When O on the N site ($\mathrm{O_{N}}$) (site 3 of 3) in trigonal Ti$_5$NbC$_3$N$_3$ (space group #156) (sublattice concentration 1/12) is calculated with HISS, the mean density of states in a window of roughly ±0.4 eV centred on E$_F$ is 0.255 states/eV per atom.

We ran r2SCAN on Sb on the Si site ($\mathrm{Sb_{Si}}$) (site 2 of 5) in tetragonal W$_3$Mo$_2$Si$_{10}$ (space group #139) (2.5% Sb-doped) and found that its mean density of states in a window of roughly ±0.4 eV centred on E$_F$ is 0.106 states/eV per atom.

We ran AM05 on a neutral Al vacancy defect ($\mathrm{Vac_{Al}}$) (9-fold site) in trigonal Sc$_3$NiAl$_5$ (space group #157) (27-atom supercell) and found that its mean density of states in a window of roughly ±0.4 eV centred on E$_F$ is 0.474 states/eV per atom.

We ran mBEEF on Ti substituting for Sc in ScTaCr4 (space group F-43m) (1 in 4) and found that its mean density of states in a window of roughly ±0.4 eV centred on E$_F$ is 0.626 states/eV per atom.

We ran r2SCAN+SOC on the neutral B interstitial ($\mathrm{B_{i}}$) in rhombohedral HfTiN$_2$ (space group #160) (28-atom supercell) and found that its mean density of states in a window of roughly ±0.4 eV centred on E$_F$ is 0.369 states/eV per atom.

When a neutral I vacancy defect ($\mathrm{Vac_{I}}$) in orthorhombic CoTeI (space group #59) (24-atom supercell) is calculated with LDA, the mean density of states in a window of roughly ±0.4 eV centred on E$_F$ is 0.814 states/eV per atom.

When HgTcF6 (space group C2/m) is calculated with LDA, the mean density of states in a window of roughly ±0.4 eV centred on E$_F$ is 0.863 states/eV per atom.

When a neutral Ge vacancy defect ($\mathrm{Vac_{Ge}}$) (3-fold site) in triclinic Ge$_2$SbSe$_3$ (space group #2) (36-atom supercell) is calculated with LDA, the mean density of states in a window of roughly ±0.4 eV centred on E$_F$ is 0.309 states/eV per atom.

When orthorhombic Mo$_2$Co$_3$RhCu$_2$ (space group #21) is calculated with LDA, the mean density of states in a window of roughly ±0.4 eV centred on E$_F$ is 0.786 states/eV per atom.

We ran r2SCAN+rVV10 on a neutral B vacancy defect ($\mathrm{Vac_{B}}$) in hexagonal LaZrNi$_8$B$_2$ (space group #191) (36-atom supercell) and found that its mean density of states in a window of roughly ±0.4 eV centred on E$_F$ is 0.593 states/eV per atom.

When Ag on the Cu site ($\mathrm{Ag_{Cu}}$) in cubic LiCu$_2$Si (space group #225) (sublattice concentration 1/16) is calculated with r2SCAN+rVV10, the mean density of states in a window of roughly ±0.4 eV centred on E$_F$ is 0.208 states/eV per atom.

We ran PBEsol on Rh substituting for Pt (4-fold site) in La2CoPt3Ge4 (space group C222) (1 in 9) and found that its mean density of states in a window of roughly ±0.4 eV centred on E$_F$ is 0.556 states/eV per atom, its spin polarisation near the Fermi level is 1.30 %, its total spin moment m$_s$ of the cell is 2.936 μB and its maximum atom-resolved spin moment is 0.947 μB.

We ran r2SCAN+SOC on A15 Nb3Sn (space group Pm-3n) and found that its mean density of states in a window of roughly ±0.4 eV centred on E$_F$ is 1.107 states/eV per atom.

We ran LDA on a neutral W vacancy defect ($\mathrm{Vac_{W}}$) in monoclinic WPt$_2$Ni$_2$ (space group #12) (30-atom supercell) and found that its mean density of states in a window of roughly ±0.4 eV centred on E$_F$ is 1.125 states/eV per atom.

When P on the S site ($\mathrm{P_{S}}$) (3-fold site) in rhombohedral MgTi$_4$S$_8$ (space group #166) (sublattice concentration 1/32) is calculated with HSE06, the mean density of states in a window of roughly ±0.4 eV centred on E$_F$ is 0.317 states/eV per atom.

When Sn on the Al site ($\mathrm{Sn_{Al}}$) (site 2 of 3) in orthorhombic La$_2$Au$_3$AgAl$_4$ (space group #21) (sublattice concentration 1/12) is calculated with r2SCAN, the mean density of states in a window of roughly ±0.4 eV centred on E$_F$ is 0.479 states/eV per atom.

When a neutral O vacancy defect ($\mathrm{Vac_{O}}$) in trigonal PtPbAsO$_6$ (space group #149) (27-atom supercell) is calculated with PBEsol, the mean density of states in a window of roughly ±0.4 eV centred on E$_F$ is 0.291 states/eV per atom.

We ran r2SCAN+D3(BJ)-ATM on In3Se2 (space group R-3m) and found that its mean density of states in a window of roughly ±0.4 eV centred on E$_F$ is 0.255 states/eV per atom.

When neutral antisite C on the N sublattice ($\mathrm{C_{N}}$) (next to 6 Ti) in tetragonal HfTi$_3$C$_2$N$_2$ (space group #123) (32-atom supercell) is calculated with PBEsol, the mean density of states in a window of roughly ±0.4 eV centred on E$_F$ is 0.286 states/eV per atom.

We ran HSE06 on a neutral Y vacancy defect ($\mathrm{Vac_{Y}}$) in tetragonal MgYPd$_2$ (space group #123) (32-atom supercell) and found that its mean density of states in a window of roughly ±0.4 eV centred on E$_F$ is 0.362 states/eV per atom.

When Li on the Zn site ($\mathrm{Li_{Zn}}$) in tetragonal SrAgZnSi$_2$ (space group #119) (sublattice concentration 1/5) is calculated with PBEsol, the mean density of states in a window of roughly ±0.4 eV centred on E$_F$ is 0.246 states/eV per atom.

When neutral antisite Sc on the Zr sublattice ($\mathrm{Sc_{Zr}}$) in tetragonal Sc$_3$ZrSn$_2$ (space group #115) (24-atom supercell) is calculated with r2SCAN, the mean density of states in a window of roughly ±0.4 eV centred on E$_F$ is 0.732 states/eV per atom.

When monoclinic Ta$_4$C$_2$SeS$_3$ (space group #6) is calculated with LDA, the mean density of states in a window of roughly ±0.4 eV centred on E$_F$ is 0.252 states/eV per atom.

When neutral antisite Au on the Rh sublattice ($\mathrm{Au_{Rh}}$) in tetragonal Sc$_3$RhAu$_2$ (space group #123) (24-atom supercell) is calculated with PBEsol, the mean density of states in a window of roughly ±0.4 eV centred on E$_F$ is 0.743 states/eV per atom.